{"compound": "triclinic C₈H₆Cl₂LiN₂O₅", "space_group": "P1̄, No. 2", "method": "r²SCAN+rVV10", "hole effective mass along [110] [m₀]": 15}
{"compound": "orthorhombic Pb₄PoS₃", "space_group": "Amm2, No. 38", "method": "r²SCAN+rVV10", "hole effective mass along the a axis [m₀]": 0.12, "hole effective mass along c [m₀]": 0.15, "hole effective mass along b [m₀]": 0.52}
{"compound": "VP2O7", "space_group": "P21/c", "method": "r²SCAN+U", "hole effective mass along c [m₀]": 2.8, "hole effective mass along b [m₀]": 4.8, "hole effective mass perpendicular to the bc plane [m₀]": 34}
{"compound": "hexagonal Na₆FeS₄", "space_group": "P6₃mc, No. 186", "method": "r2SCAN", "hole effective mass in the ab plane [m₀]": 34, "hole effective mass along c [m₀]": 5.7}
{"compound": "trigonal LaCeO₂Se", "space_group": "P3m1, No. 156", "method": "r2SCAN", "hole effective mass in the ab plane [m₀]": 31}
{"compound": "monoclinic AgCrO₂F₂", "space_group": "P2₁/m, No. 11", "method": "r²SCAN+U", "hole effective mass along b [m₀]": 2.4, "valence-band hole effective mass at an angle of 5° to c [m₀]": 6.4, "hole eff. mass (5° from bc-plane normal) [m₀]": 12}
{"compound": "monoclinic C₁₁H₁₄BrKN₄O₂Pt", "space_group": "C2/m, No. 12", "method": "r²SCAN+rVV10", "valence-band hole effective mass at an angle of 3° to c [m₀]": 3.7, "hole eff. mass (3° from bc-plane normal) [m₀]": 14}
{"compound": "triclinic Ba₂PaOsO₈", "space_group": "P1̄, No. 2", "method": "r2SCAN", "hole effective mass along c [m₀]": 0.82, "effective mass of holes normal to the (010) plane [m₀]": 37, "mh* (15° from a) [m₀]": 43}
{"compound": "PaAsS4", "space_group": "C2", "method": "r²SCAN+rVV10", "valence-band hole effective mass at an angle of 3° to c [m₀]": 0.39, "hole effective mass along b [m₀]": 1.6, "hole eff. mass (3° from bc-plane normal) [m₀]": 3.4}
{"compound": "monoclinic Ba₂ThRuO₆", "space_group": "C2/m, No. 12", "method": "r2SCAN", "hole effective mass along b [m₀]": 1.6, "hole effective mass along c [m₀]": 1.7}
{"compound": "orthorhombic BaAu₂SiSe₄", "space_group": "I222, No. 23", "method": "r²SCAN+rVV10", "hole effective mass along b [m₀]": 0.25, "hole effective mass along c [m₀]": 0.41, "hole effective mass along the a axis [m₀]": 1.6}
{"compound": "orthorhombic ordered K₀.₇₅Na₀.₂₅H", "space_group": "Cmmm, No. 65", "method": "r2SCAN", "hole effective mass along b [m₀]": 2.4, "hole effective mass along c [m₀]": 2.5, "hole effective mass along the a axis [m₀]": 6.2}
{"compound": "triclinic C₂₀H₂₈NiS₆", "space_group": "P1̄, No. 2", "method": "r²SCAN+rVV10", "mh* (3° from a) [m₀]": 1.3, "mh* (3° from b*) [m₀]": 27}
{"compound": "monoclinic BaAgSbSe₃", "space_group": "P2₁/m, No. 11", "method": "r²SCAN+rVV10", "hole effective mass along b [m₀]": 0.51, "mh* (2° from a) [m₀]": 3.3, "effective hole mass along a direction tilted 2° from the normal to the a–b plane [m₀]": 40}
{"compound": "tetragonal MgGa₂Se₄", "space_group": "I4̄2m, No. 121", "method": "r²SCAN+rVV10", "hole effective mass in the ab plane [m₀]": 0.62, "hole effective mass along c [m₀]": 1.6}
{"compound": "Mg2Al2Te5", "space_group": "P-3m1", "method": "r²SCAN+rVV10", "hole effective mass in the ab plane [m₀]": 0.92}
{"compound": "CoS", "space_group": "P4/m", "method": "r2SCAN", "hole effective mass in the ab plane [m₀]": 16, "hole effective mass along c [m₀]": 11}
{"compound": "hexagonal Y₃AgSiSe₇", "space_group": "P6₃, No. 173", "method": "r2SCAN", "hole effective mass in the ab plane [m₀]": 0.72, "hole effective mass along c [m₀]": 3.3}
{"compound": "monoclinic Cs₂AcScSe₄", "space_group": "P2/m, No. 10", "method": "r²SCAN+rVV10", "mh* (6° from a) [m₀]": 0.41, "hole effective mass along b [m₀]": 1.1, "effective hole mass along a direction tilted 6° from the normal to the a–b plane [m₀]": 3.5}
{"compound": "monoclinic Rb₂CrPu₃O₁₂", "space_group": "C2/m, No. 12", "method": "r2SCAN", "valence-band hole effective mass at an angle of 14° to c [m₀]": 2.0, "hole eff. mass (14° from bc-plane normal) [m₀]": 7.5, "hole effective mass along b [m₀]": 8.7}
{"compound": "trigonal InRhTeO₆", "space_group": "P3̄1c, No. 163", "method": "r2SCAN", "hole effective mass in the ab plane [m₀]": 4.6, "hole effective mass along c [m₀]": 7.7}
{"compound": "TaO(AsO4)", "space_group": "Pnma", "method": "r2SCAN", "hole effective mass along b [m₀]": 0.96, "hole effective mass along c [m₀]": 18, "hole effective mass along the a axis [m₀]": 29}
{"compound": "monoclinic Na₂Cr(CO₃)(PO₄)", "space_group": "P2₁/m, No. 11", "method": "r²SCAN+U", "hole effective mass along b [m₀]": 20, "mh* (3° from a) [m₀]": 39}
{"compound": "triclinic C₂₀H₃₆N₂O₄", "space_group": "P1̄, No. 2", "method": "r²SCAN+rVV10", "hole effective mass at 15° from the b axis [m₀]": 11}
{"compound": "TlCuAlF6", "space_group": "C2", "method": "r2SCAN", "hole effective mass along b [m₀]": 20, "effective mass of holes at an angle of 15° to [101̄] [m₀]": 29}
{"compound": "monoclinic Cs₂Er₂HfTe₆", "space_group": "C2/m, No. 12", "method": "r²SCAN+rVV10", "hole effective mass along b [m₀]": 0.31, "hole effective mass along the a axis [m₀]": 0.31, "mh* (⊥ ab plane) [m₀]": 11}
{"compound": "tetragonal ZrP₂Se₆", "space_group": "P4₂/m, No. 84", "method": "r²SCAN+rVV10", "hole effective mass in the ab plane [m₀]": 1.4, "hole effective mass along c [m₀]": 0.31}
{"compound": "tetragonal RaVSi₂O₇", "space_group": "I4/mmm, No. 139", "method": "r²SCAN+U", "hole effective mass in the ab plane [m₀]": 7.2}
{"compound": "rhombohedral LuI₃", "space_group": "R3̄, No. 148", "method": "r²SCAN+rVV10", "hole effective mass in the ab plane [m₀]": 2.2, "hole effective mass along c [m₀]": 0.57}
{"compound": "monoclinic CsKCoBr₄", "space_group": "P2₁/m, No. 11", "method": "r²SCAN+U+rVV10", "hole effective mass along b [m₀]": 2.3, "hole effective mass along the a axis [m₀]": 4.7, "mh* (⊥ ab plane) [m₀]": 19}
{"compound": "monoclinic Mg₄GeS₆", "space_group": "Cc, No. 9", "method": "r2SCAN", "mh* (5° from a) [m₀]": 0.59, "hole effective mass along b [m₀]": 1.6, "effective hole mass along a direction tilted 5° from the normal to the a–b plane [m₀]": 5.0}
{"compound": "monoclinic Cs₂NbCl₄F₂", "space_group": "C2/m, No. 12", "method": "r²SCAN+rVV10", "hole effective mass along b [m₀]": 33, "hole effective mass along the a axis [m₀]": 46}